r2SCAN gives monoclinic CdIn2Se2Te2 [No. 5] an E_f of -0.61 eV per atom.

SevenNet-l3i5 (machine-learned potential) predicts that orthorhombic Al2TaNbS8 [No. 71] has an E_f of -0.82 eV per atom.

AM05 predicts that monoclinic Sc2Ti2O7 [No. 12] has an E_f of -3.38 eV per atom.

r2SCAN predicts that orthorhombic Zr2Ti2PdPt3Si4 [No. 42] has an E_f of -1.01 eV per atom.

HSE06 gives Pd10ZnHg [C2/m] an E_f of -0.25 eV per atom.

PBEsol gives tetragonal Ti3NbV2Bi2 [No. 107] an E_f of -0.02 eV per atom.

PBEsol+D3(BJ) gives hexagonal AgIn2 [No. 194] an E_f of 0.00 eV per atom.

revTPSS gives hexagonal Ta2BP [No. 194] an E_f of -0.89 eV per atom.